DFT results

formula & space group & theory & result \\
\hline
K2InP2S7 & C2/m & r2SCAN+rVV10 & occupation n_3p per K atom 6.0; normalized first moment of the occupied K 3p projected density of states about the VBM -12.88 eV; occupation n_5s per In atom 0.9; normalized first moment of the occupied In 5s projected density of states about the VBM -6.15 eV; occupation n_5p per In atom 1.6; occupation n_3p per P atom 2.9 \\
La3SbN & Cmmm & r2SCAN+rVV10 & occupation n_5d per La atom 2.0; centre of gravity of the occupied La 5d states with respect to the Fermi energy -2.17 eV; occupation n_4f per La atom 0.2; centre of gravity of the occupied La 4f states with respect to the Fermi energy -2.07 eV; occupation n_5s per Sb atom 1.5; centre of gravity of the occupied Sb 5s states with respect to the Fermi energy -9.49 eV \\
Y2ZnAl2 & P4/mbm & DFT-r2SCAN & occupation n_4d per Y atom 2.2; centre of gravity of the occupied Y 4d states with respect to the Fermi energy -1.44 eV; occupation n_3d per Zn atom 9.9; centre of gravity of the occupied Zn 3d states with respect to the Fermi energy -7.13 eV; occupation n_3p per Al atom 2.5; centre of gravity of the occupied Al 3p states with respect to the Fermi energy -2.14 eV \\
Cs4PaU3S12 & Im-3m & r2SCAN+rVV10 & occupation n_5p per Cs atom 6.0; normalized first moment of the occupied Cs 5p projected density of states about the VBM -7.24 eV; occupation n_6d per Pa atom 2.8; occupation n_5f per Pa atom 1.7; normalized first moment of the occupied Pa 5f projected density of states about the VBM -1.59 eV; occupation n_6d per U atom 2.7 \\
GdCo2In & Pmma & DFT-r2SCAN & occupation n_5d per Gd atom 2.4; centre of gravity of the occupied Gd 5d states with respect to the Fermi energy -2.51 eV; occupation n_4f per Gd atom 7.0; centre of gravity of the occupied Gd 4f states with respect to the Fermi energy -5.37 eV; occupation n_3d per Co atom 7.7; centre of gravity of the occupied Co 3d states with respect to the Fermi energy -2.78 eV \\
CuInZrSeS2 & Cmcm & DFT-r2SCAN & occupation n_4p per Se atom 4.7; normalized first moment of the occupied Se 4p projected density of states about the VBM -3.42 eV; occupation n_3p per S atom 4.7; normalized first moment of the occupied S 3p projected density of states about the VBM -3.48 eV \\
C9H9N5O3 & Cc & r2SCAN+rVV10 & occupation n_2p per C atom 2.7; normalized first moment of the occupied C 2p projected density of states about the VBM -4.74 eV; occupation n_1s per H atom 0.6; normalized first moment of the occupied H 1s projected density of states about the VBM -6.03 eV; occupation n_2p per O atom 4.5; normalized first moment of the occupied O 2p projected density of states about the VBM -3.36 eV \\
KCu2(SO4)2(OH)2 & C2/m & DFT-r2SCAN & occupation n_3p per K atom 6.0; normalized first moment of the occupied K 3p projected density of states about the VBM -11.23 eV; occupation n_3d per Cu atom 9.1; normalized first moment of the occupied Cu 3d projected density of states about the VBM -2.40 eV; occupation n_1s per H atom 0.3; normalized first moment of the occupied H 1s projected density of states about the VBM -6.65 eV \\